compound  space group  system  functional  result  experimental value
ytterbium oxide chloride (YbOCl)  R-3m  uniaxially strained by -2% along [11-20]  r2SCAN+D3(BJ)  volume 17.8 A^3/atom  -
NiCsO2  Cmcm  spin polarisation off  r²SCAN  total energy relative to the FM-initialised calculation 167.2 meV per Ni atom  -
NbPb2ScO6  P4/mmm  -  PET-OMat-S (machine-learned potential)  volume 13.9 A^3/atom  -
chalcopyrite CdSnAs2  I-42d  -  r²SCAN  c44 34.91 GPa; Poisson's ratio (Voigt–Reuss–Hill average) 0.299; polycrystalline longitudinal sound velocity 4.001 km s⁻¹; polycrystalline transverse sound velocity 2.142 km s⁻¹; Debye temperature from elastic constants 233.5 K  transverse speed of sound 2.06 km/s, Debye temperature 223 K (from elastic constants)